First-principles data

Hf5NiIr4 (Cmcm, orthorhombic) | r2SCAN | net moment: 0.00 μB per atom